DFT-PBE predicts that Lu₂Y₂Pu in R3̄m has a max. atomic moment of 5.35 μB, a saturation magnetisation μ_0M_s of 0.00 T, a magnitude of the spin polarization at the Fermi level of 0.0 % and an E(lowest non-FM order) − E(FM) of -43 meV per magnetic atom. DFT-r2SCAN gives CeScMn₄ in I4̄m2 a max. atomic moment of 3.61 μB, a saturation magnetisation μ_0M_s of 0.05 T and a magnitude of the spin polarization at the Fermi level of 23 %. DFT-r2SCAN gives MoMn3B4 in Pm a max. atomic moment of 2.61 μB, a saturation magnetisation μ_0M_s of 1.20 T, a magnitude of the spin polarization at the Fermi level of 30 % and an E(lowest non-FM order) − E(FM) of 53 meV per magnetic atom. r²SCAN+U gives MnRuF₆ in R3̄ a max. atomic moment of 4.18 μB and a saturation magnetisation μ_0M_s of 0.00 T. DFT-r2SCAN gives YThFe₄ in F4̄3m a max. atomic moment of 2.52 μB, a saturation magnetisation μ_0M_s of 0.85 T, a magnitude of the spin polarization at the Fermi level of 59 % and an E(lowest non-FM order) − E(FM) of 38 meV per magnetic atom. DFT-r2SCAN gives Mn₅FeGa₂ in P4̄m2 a max. atomic moment of 3.67 μB, a saturation magnetisation μ_0M_s of 0.33 T, a magnitude of the spin polarization at the Fermi level of 61 % and an E(lowest non-FM order) − E(FM) of -95 meV per magnetic atom. r²SCAN+U gives Nd₃Fe₄O₁₂ in Pm (remark: 4f moments left out) a max. atomic moment of 3.66 μB, a saturation magnetisation μ_0M_s of 0.00 T, a magnitude of the spin polarization at the Fermi level of 0.0 % and an E(lowest non-FM order) − E(FM) of -22 meV per magnetic atom. DFT-r2SCAN predicts that Ca5Ti2N10 in I4/mmm has a max. atomic moment of 0.32 μB, a saturation magnetisation μ_0M_s of 0.10 T and a magnitude of the spin polarization at the Fermi level of 88 %. DFT-r2SCAN predicts that LiNiPdF₆ in P4₂nm has a max. atomic moment of 1.69 μB and a saturation magnetisation μ_0M_s of 0.12 T. DFT-r2SCAN predicts that Ba₂CuPdO₄ in P2₁/m has a max. atomic moment of 0.49 μB and an E(lowest non-FM order) − E(FM) of -89.6 meV per magnetic atom. As measured, NpFe2 (Fd-3m) has an ordered moment of 1.05 μB (Laves phase, polycrystal, for Fe, 5 K, neutron diffraction) and a saturation moment per atom of 0.867 μB (cubic Laves phase (MgCu2 type), magnetization). DFT-PBE predicts that C15 NpFe₂ in Fd3̄m has a max. atomic moment of 3.09 μB, a saturation magnetisation μ_0M_s of 0.08 T and a magnitude of the spin polarization at the Fermi level of 69 %. r²SCAN+U+rVV10 predicts that VCl₃ in R3̄c has a max. atomic moment of 1.79 μB, a saturation magnetisation μ_0M_s of 0.28 T and an E(lowest non-FM order) − E(FM) of 9.9 meV per magnetic atom.